Computed values

1. Sc<sub>3</sub>IrGa<sub>2</sub>AlGe<sub>2</sub> in No. 38, 193Ir Mössbauer resonance: r²SCAN isomer shift against Ir metal (Ir) 0.70 mm/s
2. RhIrZnSi in No. 216, 193Ir Mössbauer resonance: r²SCAN isomer shift against Ir metal (Ir) -0.89 mm/s, quadrupole splitting (Ir) 0.00 mm/s
3. Zr<sub>2</sub>FeIr in No. 225, 193Ir Mössbauer resonance: r²SCAN isomer shift against Ir metal (Ir) 2.16 mm/s, quadrupole splitting (Ir) 0.00 mm/s
4. NiPdIrO6 in P-31c, 193Ir Mössbauer spectrum: r²SCAN isomer shift against Ir metal (Ir) 0.70 mm/s
5. ScIr<sub>4</sub>Sn<sub>6</sub> in No. 121, 193Ir Mössbauer resonance: r²SCAN isomer shift against Ir metal (Ir) -0.68 mm/s
6. Sr<sub>2</sub>IrC in No. 122, 193Ir Mössbauer resonance: r²SCAN isomer shift against Ir metal (Ir) 2.02 mm/s
7. double perovskite Gd<sub>2</sub>MgIrO<sub>6</sub>, 193Ir Mössbauer resonance: r²SCAN isomer shift against Ir metal (Ir) -1.03 mm/s
8. SrNiIrSi<sub>2</sub> in No. 119, 193Ir Mössbauer resonance: r²SCAN isomer shift against Ir metal (Ir) 0.59 mm/s
9. YIrSi<sub>2</sub> in No. 63, 193Ir Mössbauer resonance: r²SCAN isomer shift against Ir metal (Ir) 1.14 mm/s
10. Remeika phase Sr<sub>3</sub>Ir<sub>4</sub>Sn<sub>13</sub>, 193Ir Mössbauer resonance: r²SCAN isomer shift against Ir metal (Ir) -0.66 mm/s
11. TaNb14Ir in Cmmm, 193Ir Mössbauer spectrum: r²SCAN isomer shift against Ir metal (Ir) 1.44 mm/s
12. Sc<sub>2</sub>ZrIr in No. 63, 193Ir Mössbauer resonance: r²SCAN isomer shift against Ir metal (Ir) 2.64 mm/s
13. ScZrNiIr in No. 216, 193Ir Mössbauer resonance: r²SCAN isomer shift against Ir metal (Ir) 2.31 mm/s
14. Ir2AuIn4 in R-3m, 193Ir Mössbauer spectrum: r²SCAN isomer shift against Ir metal (Ir) 0.21 mm/s
15. CaLa<sub>2</sub>Ir in No. 166, 193Ir Mössbauer resonance: r²SCAN isomer shift against Ir metal (Ir) 3.82 mm/s
16. Ba<sub>2</sub>IrN in No. 123, 193Ir Mössbauer resonance: r²SCAN+rVV10 isomer shift against Ir metal (Ir) 1.81 mm/s
17. SrIrSb in No. 12, 193Ir Mössbauer resonance: r²SCAN+rVV10 isomer shift against Ir metal (Ir) -0.20 mm/s
18. VFeIrZn in No. 216, 193Ir Mössbauer resonance: r²SCAN isomer shift against Ir metal (Ir) 1.02 mm/s
19. Y<sub>2</sub>RuIrIn in No. 44, 193Ir Mössbauer resonance: r²SCAN isomer shift against Ir metal (Ir) 1.74 mm/s
20. V<sub>6</sub>IrSn in No. 200, 193Ir Mössbauer resonance: r²SCAN isomer shift against Ir metal (Ir) 2.21 mm/s, quadrupole splitting (Ir) 0.00 mm/s
21. Nb<sub>6</sub>NiIr in No. 200, 193Ir Mössbauer resonance: r²SCAN isomer shift against Ir metal (Ir) 1.85 mm/s, quadrupole splitting (Ir) 0.00 mm/s
22. Sc3IrGa3Ge2 in P-62m, 193Ir Mössbauer spectrum: r²SCAN isomer shift against Ir metal (Ir) 0.50 mm/s
23. MoRh<sub>6</sub>Ir<sub>2</sub> in No. 12, 193Ir Mössbauer resonance: r²SCAN isomer shift against Ir metal (Ir) 0.85 mm/s
24. RhIrPt14 in Amm2, 193Ir Mössbauer spectrum: r²SCAN isomer shift against Ir metal (Ir) -0.48 mm/s
25. TiVIr<sub>2</sub> in No. 63, 193Ir Mössbauer resonance: r²SCAN isomer shift against Ir metal (Ir) 1.21 mm/s
26. YIrPtGe2 in P4/nmm, 193Ir Mössbauer spectrum: r²SCAN isomer shift against Ir metal (Ir) -0.56 mm/s
27. CaIrZnGe in No. 160, 193Ir Mössbauer resonance: r²SCAN isomer shift against Ir metal (Ir) 0.52 mm/s
28. Mg<sub>3</sub>Ir<sub>2</sub>CuIn<sub>3</sub> in No. 189, 193Ir Mössbauer resonance: r²SCAN isomer shift against Ir metal (Ir) -0.29 mm/s
29. Ti<sub>3</sub>NiIr<sub>2</sub>ZnAl<sub>2</sub> in No. 38, 193Ir Mössbauer resonance: r²SCAN isomer shift against Ir metal (Ir) 1.54 mm/s
30. YIr<sub>2</sub>PdB in No. 123, 193Ir Mössbauer resonance: r²SCAN isomer shift against Ir metal (Ir) -0.22 mm/s
31. rubidium lithium iridium oxide (RbLi₆IrO₆) in R-3m, Mössbauer signal from 193Ir nuclei: r²SCAN isomer shift against Ir metal (Ir) -0.14 mm/s
32. BaIrGe2 in Cmcm, 193Ir Mössbauer spectrum: r²SCAN isomer shift against Ir metal (Ir) 0.50 mm/s